The (110) surface of WPt3Cu2 (space group P4/mmm) (7.8 Å film) was studied in LDA, where its surface formation energy equals 2.9 J/m^2.
CsTlCl2 (space group R3m, #160) was studied in LDA (remark: doubtful: it includes the strain energy of another functional's geometry), where its formation energy equals -1.6 eV per atom.
Within WC, a neutral Se-site vacancy (VSe) (next to 4 Zn) in ordered Cd0.25Zn0.75Se0.5Te0.5 (space group R3m, #160) (32-atom supercell, referenced to the pure elements) (remark: doubtful: it includes the strain energy of another functional's geometry) is found to have a defect formation energy of 3.6 eV.
Within PBEsol, a neutral Sn vacancy in Rh6SnSb (space group Fm-3m) (32-atom cell) is found to have a N(E) within ~0.4 eV of EF of 1.091 states/eV per atom.
The (11-20) surface of CsCdBiBr6 (space group P312) (3.6 Å film) was studied in HSE06, where its calculated energy band gap equals 3.6 eV.
Within LDA, Zr4C2O (space group C2/m) (remark: doubtful: it includes the strain energy of another functional's geometry) is found to have a formation energy of -1.4 eV per atom.
the RuRh2Pd(110) surface (space group P4/mmm, #123) (slab thickness = 3.8 Å) was studied in r2SCAN, where its surface formation energy equals 2.5 J/m^2.
VTaO4 (space group P21/c, #14) was studied in GAM (remark: doubtful: it includes the strain energy of another functional's geometry), where its formation energy equals -2.2 eV per atom.
A film with its surfaces parallel to the (11-20) planes of NiCuAl3 (thickness ≈ 8 Å, In substituted for the outermost Al) was studied in LDA (remark: doubtful), where its N(E) within ~0.2 eV of EF equals 0.538 states/eV per atom.
Within HSE06, ordered SnGe0.5Si1.5N4 (space group Cc, #9) (remark: doubtful) is found to have a directional harmonic mean hole mass ⟨1/mh*⟩⁻¹ of 1.446 m₀.
Within LDA, the (101) surface of NiSi (space group P4/mmm) (10.1 Å film) is found to have a N(E) within ~0.2 eV of EF of 0.416 states/eV per atom.
Within r2SCAN+D4+SOC, a nanosheet of indium monotelluride (space group R-3m, #166) (layer count 1) is found to have a directional harmonic mean hole mass ⟨1/mh*⟩⁻¹ of 8.657 m₀.
A Re dopant on a Lu site (ReLu) in M-type lutetium tantalate (space group C2/c, #15) (on 1 of 4 sublattice sites) was studied in HSE06 (remark: doubtful), where its highest spin magnetic moment among all atomic sites equals 1.222 Bohr magnetons.
Within r2SCAN+SOC, the (100) surface of RbLi2F3 (space group Immm) (7.7 Å film) is found to have an ionization energy of 7.2 eV.
the La3B2N4(100) surface (space group Immm, #71) (slab thickness = 7.2 Å) was studied in r2SCAN, where its electron work function equals 2.8 eV.
the V2Se3(010) surface (space group Cm, #8) (slab thickness = 10.3 Å) was studied in PBEsol, where its N(E) within ~0.2 eV of EF equals 0.520 states/eV per atom, its spin polarisation in the vicinity of the Fermi level equals 34.36 % and its highest spin magnetic moment among all atomic sites equals 1.218 Bohr magnetons.